When a sheet of Nb1 Te4 W1 is calculated with PBEsol, the density of states within about 0.2 eV of the Fermi level is 0.717 states/eV per atom.